With HSE, we obtain for Ga substituting for Al (next to 11 Al and 1 Ge) in Al8Ge [I4/mmm] (1 in 24) (remark: doubtful: it includes the strain energy of another functional's geometry) a substitutional energy of 0.16 eV. Calculations on the point defect In_Si in Ge₅Si [P31m, no. 157] (1 in 6) with rev-vdW-DF2 (remark: doubtful) yield a substitutional energy of 0.54 eV. Calculations on Zn substituting for Al (site 2 of 3) in Y2AgAl8 [Cmmm] (1 in 24) with GGA-PBEsol yield a substitutional energy of 0.00 eV. Calculations on the point defect Se_S (6-fold site) in ikunolite (Bi₄S₃) (1 in 12) with HSE06+D3(BJ) (remark: doubtful: it includes the strain energy of another functional's geometry) yield a substitutional energy of 0.20 eV. Calculations on Cd substituting for Zn in SrPt2ZnIn [I-4m2] (1 in 5) with MACE-MPA-0 (machine-learned potential) yield a substitutional energy of 0.19 eV. Calculations on V substituting for Mn in MnFeIr2Co2Ga2 [P-4m2] (1 in 4) with MACE-MPA-0 (machine-learned potential) yield a substitutional energy of -0.30 eV. Calculations on the point defect Ga_Ge (next to 3 Hf and 6 Rh) in HfRhGe [P31m, no. 157] (1 in 9) with GGA-PBEsol yield a substitutional energy of 0.10 eV. Calculations on the point defect Be_As in Sb₂AsS₂ [C2/m, no. 12] (1 in 6) with r2SCAN+D3(BJ) yield a substitutional energy of 1.74 eV. Calculations on the point defect Ga_Mg in KMgTlSiTe₄ [I222, no. 23] (1 in 4) with mBEEF (remark: doubtful: it includes the strain energy of another functional's geometry) yield a substitutional energy of 2.03 eV. With PET-OMat-S (machine-learned potential), we obtain for the point defect I_Br in CsBrF₆ [R3̄m, no. 166] (1 in 4) a substitutional energy of -3.35 eV. With GGA-PBEsol, we obtain for the point defect Mn_Ru in Mg₂RuGa [P6₃/mmc, no. 194] (1 in 8) (remark: doubtful) a substitutional energy of 1.29 eV. With r2SCAN+SOC, we obtain for W substituting for Zr (14-fold site) in Zr5Si3 [Fmmm] (1 in 20) a substitutional energy of 0.55 eV. Calculations on Si substituting for Ge in SrCuPtGe2 [I-4m2] (1 in 10) with r2SCAN+SOC (remark: doubtful: it includes the strain energy of another functional's geometry) yield a substitutional energy of -0.24 eV. Calculations on the point defect Zn_Ag in AgCuCdGeSe₄ [I4̄, no. 82] (1 in 4) with HSE (remark: doubtful: it includes the strain energy of another functional's geometry) yield a substitutional energy of 0.01 eV. Calculations on the point defect Zn_Ni (next to 4 Al and 8 Ni) in ZrNi₆Al [P4/mmm, no. 123] (1 in 24) with GGA-PBEsol yield a substitutional energy of -0.26 eV. Calculations on the point defect Ag_Pb (5-fold site) in Pb₃CdS₄ [Imm2, no. 44] (1 in 9) with r²SCAN (remark: doubtful: it includes the strain energy of another functional's geometry) yield a substitutional energy of 1.56 eV.